Calculated properties

When PdAuSn8 (space group C222, No. 21) is calculated with PBE, the longest center-to-vertex distance in the Sn coordination polyhedron is 3.098 Å.